Calculated properties

fluorinated (001)-oriented m-HfO2 slab with 7.6 bridge-bonded F atoms per nm², C atom (bonded to 3 H and C; one of 2 alike) of intact adsorbed acetylacetone (enol), adsorbed at a surface density of 0.95 × 10¹⁴ per cm² | PBEsol ΔSCF on r2SCAN+rVV10 geometries (remark: its lab check passed, but had no case like this; one of several forms of this termination; the surface is metastable, as it has a lower form) | EB(C 1s) (adsorbate-free surface E_vac = 0, calibrated to one experimental line) 291.10 eV
α-Al2O3, Fe_{i} center, total magnetic moment 2 μB for q = +2 and 3 μB for q = +1, metastable configuration at q = +2 | HISS (remark: a lower electronic state was found; such values missed their lab check) | photon energy of vertical emission on electron capture at charge +2, if radiative 3.06 eV | vertical optical ionization energy, electron to the conduction band, initial charge state +1 6.23 eV | vertical emission energy for radiative hole capture at charge state +1 3.21 eV | vertical hole photoionization energy of the defect in charge state +2 6.38 eV
HCOO on Ru(0001) with 1.3 chd nm⁻² preadsorbed, 1.59 nm² cell, chd: 1,3-cyclohexadiene | rev-vdW-DF2 (remark: the search may have missed a lower arrangement of the layer) | net Bader charge of the adsorbate -0.64 e | ΔΦ_ads -0.13 eV | harmonic ν_max of the adsorbate 2919 cm^-1
thermal ALD of ZrSi2 on Si-terminated ZrSi2(021) (axes c < a < b) from ZrCpCl3, then SiH4, then H2, doses: 10 Pa for 2 s then 100 Pa for 10 s then 100 Pa for 10 s, with 5 s purges | a mean-field microkinetic model on r2SCAN+rVV10//rev-vdW-DF2 (worse than guessing on published processes) (remark: this model missed its lab check; the model has no sink for the precursor's carbon, so any that stays limits growth; no growth of ZrSi2, with solid SiC favoured; that may be false, as this functional puts deposition too far uphill) | net growth per cycle of silicon at a deposition temperature of 200 °C 0.00 atoms/nm² | net growth per cycle of zirconium at a deposition temperature of 200 °C 0.00 atoms/nm² | net growth per cycle of silicon at a deposition temperature of 300 °C 0.00 atoms/nm² | net growth per cycle of zirconium at a deposition temperature of 300 °C 0.00 atoms/nm² | net growth per cycle of silicon at a deposition temperature of 400 °C 0.024 atoms/nm² | net growth per cycle of zirconium at a deposition temperature of 400 °C 0.012 atoms/nm²
HfZrO4 [P-1, #2], Ag_{Zr} center, atomically ordered alloy | DD-RSH-CAM | nearest-neighbour Ag–O distance, charge state +1 1.94 Å | Ag dopant offset from the lattice site at q = +1 0.64 Å | nearest-neighbour Ag–O distance, charge state -1 1.93 Å | Ag dopant offset from the lattice site at q = -1 0.75 Å | nearest-neighbour Ag–O distance, charge state -2 2.06 Å | Ag dopant offset from the lattice site at q = -2 0.50 Å
interstitial hydrogen near the interface between amorphous HfO2 and monolayer WS2, monolayer WS2, 0.4 Å from interface 2, O CN = 1 at q = +1, Hf CN = 1 at q = -1 | HISS (remark: one site in one model; the same calculation in HSE06 missed its lab check) | effective correlation energy U for defect charge q = 0 -2.94 eV
Si-site Co at the Σ11 symmetric tilt grain boundary with (113) boundary plane and [1-10] tilt axis in fluorite NiSi2, on an Si site in the boundary plane, one solute per 0.72 nm² | r2SCAN (remark: not checked against measurements) | solute binding energy relative to a substitutional site in bulk NiSi2, negative if bound -0.36 eV
interstitial La atom in porous organosilicate glass (SiCOH) with two methyls per three Si atoms, q = 0, average of the lowest-energy sites of the cells | DD-PBE0 on r2SCAN geometries (remark: not checked against measurements; the glass is a bond-switching model) | solution energy relative to a free La atom -2.48 eV